First-principles data

At the DD-PBE0 on HSE06 geometries level, a complex of an indium substitutional on hafnium and a hydrogen interstitial defect in monoclinic HfO2 (charge -1, spin 1/2, about C1 symmetry, nucleus: O with 4 Hf at 2.12 to 2.28 Å, 2.14 Å from the atom with the most spin) (remark: this charge is never the stable one) shows an isotropic ¹⁷O hyperfine coupling a of -2.84 MHz, an axial ¹⁷O hyperfine coupling b (A∥ = a + 2b) of -6.96 MHz and a net spin on the atom (in its Voronoi cell) of 0.087 electrons.

According to r2SCAN on HSE06 geometries, a complex of a chlorine substitutional on oxygen and a fluorine substitutional on oxygen in corundum (Al2O3) (charge -1, spin 1/2, about C1 symmetry, nucleus: O with 3 Al at 1.76 to 1.85 Å, 2.6 Å from the atom with the most spin) (remark: this charge is never the stable one; in a test radical the isotropic part was over 25% off the all-electron value) has an isotropic ¹⁷O hyperfine coupling a of -63.7 MHz and an axial ¹⁷O hyperfine coupling b (A∥ = a + 2b) of -6.84 MHz.

At the r2SCAN on HSE06 geometries level, S on O's site next to interstitial F in α-quartz SiO2 (P3221) (charge 0, spin 1/2, about C1 symmetry, nucleus: O with 2 Si at 1.61 to 1.62 Å, 2.89 Å from the atom with the most spin) (remark: in a test radical the isotropic part was over 25% off the all-electron value) shows an isotropic ¹⁷O hyperfine coupling a of -11.3 MHz and an axial ¹⁷O hyperfine coupling b (A∥ = a + 2b) of -6.43 MHz.

According to PBEsol on HSE06 geometries, a complex of a calcium substitutional on zirconium and a tantalum substitutional on zirconium in monoclinic ZrO2 (charge 0, spin 1/2, about C1 symmetry, nucleus: O with 2 Zr at 2.01 Å and 1 Ca at 2.31 Å, 2.89 Å from the atom with the most spin) (remark: this charge is never the stable one) has an isotropic ¹⁷O hyperfine coupling a of -3.20 MHz, an axial ¹⁷O hyperfine coupling b (A∥ = a + 2b) of -9.40 MHz, a quadrupole coupling eQVzz/h of ¹⁷O of 1.47 MHz and a net spin on the atom (in its Voronoi cell) of 0.061 electrons.

According to r2SCAN on HSE06 geometries, In on Ga's site next to interstitial O in β-Ga2O3 (C2/m) (charge -1, spin 1/2, on the Ga site with 6 O at a mean 2.00 Å, about C1 symmetry, nucleus: O with 2 Ga at 2.02 to 2.10 Å, 2 O at 2.15 to 2.16 Å and 1 In at 2.29 Å, part of the defect and with the most spin) (remark: this charge is never the stable one; in a test radical the isotropic part was over 25% off the all-electron value) has an isotropic ¹⁷O hyperfine coupling a of -80.2 MHz and an axial ¹⁷O hyperfine coupling b (A∥ = a + 2b) of -106 MHz.

According to PBEsol on HSE06 geometries, a potassium substitutional on zinc in B4 ZnO (charge 0, spin 1/2, about Cs symmetry, nucleus: O with 4 Zn at 1.93 to 1.99 Å, 2.85 Å from the atom with the most spin, mean of 2 alike) (remark: another electronic state than HSE06's) has an isotropic ¹⁷O hyperfine coupling a of -0.93 MHz, an axial ¹⁷O hyperfine coupling b (A∥ = a + 2b) of -6.76 MHz, a quadrupole coupling eQVzz/h of ¹⁷O of -0.64 MHz and a net spin on the atom (in its Voronoi cell) of 0.040 electrons.

According to DD-PBE0 on HSE06 geometries, Ge on Hf's site in HfSiO4 (I41/amd) (charge +1, spin 1/2, about C1 symmetry, nucleus: O with 1 Si at 1.67 Å and 1 Hf at 2.16 Å, with the most spin) has an isotropic ¹⁷O hyperfine coupling a of -49.4 MHz, an axial ¹⁷O hyperfine coupling b (A∥ = a + 2b) of -118 MHz, a quadrupole coupling eQVzz/h of ¹⁷O of -13.0 MHz and a net spin on the atom (in its Voronoi cell) of 0.755 electrons.

According to r2SCAN on HSE06 geometries, Zn on Mg's site in MgO (Fm-3m) (charge +1, spin 1/2, about D2h symmetry, nucleus: O with 6 Mg at 2.09 to 2.12 Å, 3.01 Å from the atom with the most spin, mean of 4 alike) (remark: in a test radical the isotropic part was over 25% off the all-electron value) has an isotropic ¹⁷O hyperfine coupling a of -1.68 MHz and an axial ¹⁷O hyperfine coupling b (A∥ = a + 2b) of -2.50 MHz.

At the PBEsol on HSE06 geometries level, Ga on Hf's site next to N on O's site in HfZrO4 (Pc) (polar orthorhombic phase, Hf and Zr in alternate (001) planes, charge -1, spin 1/2, on the O site with 2 Hf and 1 Zr at a mean 2.11 Å, about C1 symmetry, nucleus: O with 2 Hf at 2.03 to 2.16 Å and 1 Zr at 2.16 Å, 2.68 Å from the atom with the most spin) (remark: this charge is never the stable one) shows an isotropic ¹⁷O hyperfine coupling a of -13.0 MHz, an axial ¹⁷O hyperfine coupling b (A∥ = a + 2b) of -9.83 MHz, a quadrupole coupling eQVzz/h of ¹⁷O of 1.38 MHz and a net spin on the atom (in its Voronoi cell) of 0.061 electrons.